substrate-free ZrO2 film 6 cation layers thick, cut parallel to the (001) plane of the monoclinic P21/c crystal, p(2×1), clean surfaces, 1 substitutional La at Zr sites with 1 F at O sites per 54 Å² cell, dopants in the surface cation layer | one-shot HSE06 on r2SCAN+rVV10 orbitals and geometries (remark: not checked against measurements; the k-mesh can miss a band edge) | ionisation energy at the face closer to the dopants 7.39 eV | ionization energy at the surface far from the dopants 8.85 eV | χ (dopant-side surface) 1.87 eV | surface electron affinity on the side of the slab furthest from the dopant atoms 3.33 eV | calculated electronic band gap (counting any surface states) 5.52 eV
IrAl (space group No. 221), Ir-site Ni (Ni_Ir) | RPBE on r2SCAN geometries (remark: not checked against measurements; may not be converged with the cell's size) | solution energy of Ni relative to bulk Ni and bulk Ir 0.54 eV
N-vacancy defect near the interface of pseudomorphically strained Al0.5Ga0.5N on GaN(0001), 3.6 Å inside GaN from its N-polar (000-1) interface with Al0.5Ga0.5N (interface 2), bonded to 4 Ga | r2SCAN meta-GGA (remark: one site in one model; the same calculation in HSE06 missed its lab check) | U_eff (q = +2) -0.06 eV | U_eff (q = +1) 2.55 eV | U_eff (q = 0) 0.16 eV
Pt (space group No. 225), kink in the A-type step on the (111) surface, calculated on vicinal (15 13 23) with 9.1 Å wide terraces and a kink–kink distance of 12.5 Å, no reconstruction | RPBE on rescaled PBEsol geometries (remark: the same calculation in r2SCAN+rVV10 missed its lab check) | average distance between independent, thermally generated kinks as estimated at 25 °C 24 nm | average distance between independent, thermally generated kinks as estimated at 200 °C 3.8 nm | average distance between independent, thermally generated kinks as estimated at 400 °C 1.6 nm
AlN, Si-Ge pair (Si_Al–Ge_Al), charge +1, spin 1/2, about Cs symmetry, nucleus: Al with 4 N at 1.88 to 1.90 Å, 6.21 Å from the atom with the most spin, mean of 2 alike | HSE06 hybrid DFT (remark: this charge is never the stable one; rough, as it's sensitive to the k-mesh; the isotropic part lacks core polarization) | ²⁷Al isotropic hyperfine coupling constant 9.34 MHz | ²⁷Al anisotropic hyperfine constant b (A∥ = a + 2b) 0.18 MHz
reaction MoOCl4* + Al* → MoOCl3* + AlCl* on Mo(110) precovered with 14.3 Al per nm², in-plane cell area 1.12 nm² | harmonic transition-state theory on r2SCAN+rVV10//rev-vdW-DF2 (remark: the same calculation in rev-vdW-DF2 missed its lab check on clean surfaces' barriers; it may split as it lands; only an estimate, as no saddle converged; may be too fast, as any rise to the separated fragments isn't counted) | log10 of the forward rate coefficient in s⁻¹ per surface site at 200 °C, for unit coverages of the reactants 2.3 | log10 of the forward rate coefficient in s⁻¹ per surface site at 300 °C, for unit coverages of the reactants 4.2 | log10 of the forward rate coefficient in s⁻¹ per surface site at 400 °C, for unit coverages of the reactants 5.6
aqueous cleavage of the Si-O bond of SiF-O at a bridgehead of the cage Si(OSiH2O)3SiH (a cluster model of SiO2) by HF with H3O⁺, 1 M pre-complexed etchant, +3 explicit H2O, associative route | r2SCAN-D4/SMD//B3LYP-D4 (remark: this method missed its lab check) | overall free-energy barrier ΔG‡ (25 °C, largest climb from the reactants or any earlier minimum) 67.6 kJ/mol | log10 k (Eyring, per bond, k in s⁻¹, 25 °C, 1 M preassociated etchant) 1.0
chlorine-passivated Si0.5Ge0.5(100)-2×1 surface (one Cl on each dimer atom), Ru atom (bonded to 4 O) of intact adsorbed RuO4, areal coverage of 0.82 per square nanometer | r2SCAN on r2SCAN+rVV10 geometries (remark: one random arrangement of the alloy; at best metastable, as a reacted form is lower; a bond of the surface opens; less sure, as electrons probably drifted into a level that the hole pulls down) | Bader charge on Ru in the core-hole state, including the charge of the hole 1.47 e | Bader electrons gained by the adsorbate upon core-hole creation (overestimates the charge transfer) 0.81
bare Ir(111) slab, recoil ejection of Ir from the surface, 9.783 eV of kinetic energy imparted along the outward normal to the outermost Ir, bound to the surface by 9 Ir–Ir bonds, 0.76 nm² supercell at 0 K, one MD run | r2SCAN molecular dynamics | strongest attractive force pulling the iridium atom back towards the surface 3.70 eV/Å | outward normal displacement of Ir at peak force 1.86 Å | polar ejection angle θ as the Ir clears the surface 1 degrees | parallel kinetic energy E∥ of Ir on clearing the surface 0.00 eV | kinetic energy of the substrate when Ir clears the surface 0.18 eV | max atomic displacement (slab atoms, at the time of Ir escape) 0.09 Å
sphalerite-type ZnS(110) with a 2:1 mix of molecular and dissociated (SH + H) H2S, totaling one molecule per surface Zn, band of the wag of SH2 bonded to Zn (mixed with the rock of SH2 bonded to Zn; the higher in wavenumber of 2 such; 2 modes per cell) at the reacting site before the step S-H* + MoO2Cl2 → S-MoO2Cl* + HCl, in-plane cell area of 1.2 nm² | r2SCAN+rVV10 (remark: not checked against measurements) | infrared band strength per cell for out-of-plane polarisation 0.1 km/mol
monoclinic HfO2(001) after fluorination, with 7.6 F atoms/nm² in bridge sites, Ti atom (bonded to 4 Cl, and to O of the surface) of intact adsorbed TiCl4, areal coverage of 0.95 per square nanometer | r2SCAN+rVV10 (remark: one of several forms of this termination; the surface is metastable, as it has a lower form) | Ti-Cl bond length (min) 2.17 Å | longest Ti–Cl bond 2.43 Å | Ti–O bond length to the surface 1.90 Å | vertical distance above the highest heavy atom of the adsorbate-free surface 1.7 Å
TaC (space group No. 225), S in an interstitial position (S_i), kick-out configuration with S on the C site, in equilibrium with 1 bar H2S and 1 bar H2, provided no compound precipitates | r2SCAN+rVV10 on rescaled r2SCAN geometries (remark: not checked against measurements; the small cell strains the interstitial, raising its energy) | log10 of the sulfur solubility (atoms per host atom) at 100 °C -97.1 | log10 of the sulfur solubility (atoms per host atom) at 400 °C -54.8 | log10 of the sulfur solubility (atoms per host atom) at 800 °C -35.0